Cohesive energy, by material and method

ε-ZrH2 (I4/mmm)
- calculated, the RPA on formation and cohesion (on PBE's orbitals): 4.09 eV/atom
- calculated, DFT-r2SCAN: 4.09 eV/atom
- calculated, r2SCAN+rVV10: 4.21 eV/atom
- calculated, DFT-PBE: 4.15 eV/atom
- experiment: 4.19 eV per atom

SrI2 (Pbca)
- calculated, diffusion Monte Carlo on cohesion (with LDA's fixed nodes): 3.46 eV/atom
- calculated, DFT-r2SCAN: 3.38 eV/atom
- calculated, r2SCAN+rVV10: 3.56 eV/atom
- experiment: 3.23 eV per atom (heats of formation)

CdI2-type VCl2 (P-3m1)
- calculated, DFT-PBE: 3.97 eV/atom
- calculated, r2SCAN+rVV10: 4.29 eV/atom
- calculated, DFT-r2SCAN: 4.14 eV/atom
- experiment: 3.98 eV per atom (heats of formation)

Mn (I-43m)
- calculated, DFT-r2SCAN: 3.11 eV/atom
- experiment: 2.98 eV per atom (α, 0 K)

alpha-MoB2 (P6/mmm)
- calculated, DFT-PBE: 6.56 eV/atom
- calculated, DFT-r2SCAN: 6.28 eV/atom
- experiment: 6.55 eV per atom (hexagonal, atomization energy from thermochemical data at 298 K)

TlF (Pbcm)
- calculated, r2SCAN+rVV10: 3.51 eV/atom
- calculated, DFT-PBE: 3.31 eV/atom
- experiment: 582 kJ/mol, or 3.02 eV per atom (heats of formation)

zinc-blende HgSe (F-43m)
- calculated, DFT-PBE: 1.61 eV/atom
- calculated, r2SCAN+rVV10: 1.95 eV/atom
- calculated, the RPA on formation and cohesion (on r2SCAN's orbitals): 1.61 eV/atom
- calculated, RPA, on the r2SCAN+rVV10 structure: 1.61 eV/atom
- calculated, DFT-r2SCAN: 1.75 eV/atom
- experiment: 344 kJ/mol, or 1.78 eV per atom (heats of formation)

Na2CrO4 (Cmcm)
- calculated, DFT-r2SCAN: 4.49 eV/atom
- calculated, r2SCAN+rVV10: 4.57 eV/atom
- experiment: 2950.1 kJ/mol, or 4.368 eV per atom (enthalpy of atomisation at 298.15 K)

rock-salt ScN (Fm-3m)
- calculated, the RPA on formation and cohesion (on r2SCAN's orbitals): 6.45 eV/atom
- calculated, r2SCAN+rVV10: 6.76 eV/atom
- calculated, DFT-r2SCAN: 6.59 eV/atom
- calculated, DFT-PBE: 6.6 eV/atom
- calculated, AFQMC, on the r2SCAN structure: 6.41 eV/atom
- experiment: 6.7 eV per atom (rock-salt)

tysonite LaF3 (P-3c1)
- calculated, DFT-r2SCAN: 6.15 eV/atom
- calculated, r2SCAN+rVV10: 6.28 eV/atom
- experiment: 6.13 eV per atom (heats of formation)

FeB-type TiB
- calculated, DFT-r2SCAN: 6.33 eV/atom
- calculated, DFT-PBE: 6.61 eV/atom
- calculated, RPA, on the r2SCAN structure: 5.93 eV/atom
- calculated, r2SCAN+rVV10: 6.52 eV/atom
- experiment: 279 kcal/mol, or 6.05 eV per atom (298 K)

fluorite-type SrCl2 (Fm-3m)
- calculated, AFQMC: 4.349 eV/atom
- calculated, DFT-r2SCAN: 4.32 eV/atom
- calculated, AFQMC, on the r2SCAN+rVV10 structure: 4.34 eV/atom
- calculated, r2SCAN+rVV10: 4.45 eV/atom
- calculated, diffusion Monte Carlo on cohesion (with LDA's fixed nodes): 4.35 eV/atom
- experiment: 295.2 kcal/mol, or 4.267 eV per atom

BN (F-43m)
- calculated, DFT-r2SCAN: 6.81 eV/atom
- calculated, the RPA on formation and cohesion (on r2SCAN's orbitals): 6.49 eV/atom
- calculated, DFT-PBE: 6.94 eV/atom
- calculated, r2SCAN+rVV10: 6.94 eV/atom
- calculated, the RPA on formation and cohesion (on PBEsol's orbitals): 6.43 eV/atom
- experiment: 6.5 eV per atom (cubic, corrected for zero-point energy)

antifluorite Rb2O (Fm-3m)
- calculated, diffusion Monte Carlo on cohesion (with LDA's fixed nodes): 2.53 eV/atom
- calculated, diffusion Monte Carlo, on the r2SCAN+rVV10 structure: 2.54 eV/atom
- calculated, AFQMC: 2.545 eV/atom
- calculated, DFT-PBE: 2.45 eV/atom
- calculated, DFT-r2SCAN: 2.5 eV/atom
- experiment: 2.57 eV per atom

cotunnite PbCl2 (Pnma)
- calculated, DFT-PBE: 3.13 eV/atom
- experiment: 191.2 kcal/mol, or 2.764 eV per atom
- experiment: 2.74 eV per atom (heats of formation)
- experiment: 797.8 kJ/mol, or 2.756 eV per atom (298.15 K, atomisation enthalpy at 298 K)
- experiment: 2.7 eV per atom

pyrite FeS2 (Pa-3)
- calculated, DFT-PBE: 4.2 eV/atom
- calculated, diffusion Monte Carlo, on the r2SCAN structure: 3.17 eV/atom
- calculated, DFT-r2SCAN: 4.03 eV/atom
- calculated, r2SCAN+rVV10: 4.26 eV/atom
- calculated, RPA, on the r2SCAN structure: 3.8 eV/atom
- experiment: 1152.1 kJ/mol, or 3.9802 eV per atom (standard enthalpy of atomisation at 298 K)
- experiment: 3.92 eV per atom (pyrite)